First-principles data

[RPBE ΔSCF on r2SCAN+rVV10 geometries] clean (100) surface of TiN, Co atom (in C11H10Co2O5; bonded to 5 C and Co) of the adsorbed product of the step CCTBA → CO* + C11H10Co2O5* (CCTBA dissociates at its Co-C bond), adsorption density 0.86 nm⁻² (remark: not checked against measurements; the product may have lower forms; a charge-transfer final state, so the main line may lie higher; less sure for a transition metal in a compound): core-level Co 2p3/2 binding-energy shift (relative to Co bonded to 5 C and Co in gaseous CCTBA, after adding the adsorbate-free surface's work function) = -3.96 eV
[r2SCAN ΔSCF on r2SCAN+rVV10 geometries] pristine β-Si3N4(0001), Co atom (bonded to 4 C and Co, and to N and Si of the surface) of intact adsorbed dicobalt hexacarbonyl tert-butylacetylene, adsorption density 0.67 nm⁻² (remark: not checked against measurements; the surface is metastable, as it has a lower form; partly dissociated, with a bond stretched by over 18%; at best metastable, as a reacted form is lower; a bond of the surface opens; less sure for a transition metal in a compound): core-level Co 2p3/2 binding-energy shift (relative to Co bonded to 5 C and Co in gaseous CCTBA) = -1.44 eV, initial-state part of the Co 2p3/2 shift (relative to Co bonded to 5 C and Co in gaseous CCTBA) = -0.28 eV, final-state (screening) part of the Co 2p3/2 shift (relative to Co bonded to 5 C and Co in gaseous CCTBA) = -1.16 eV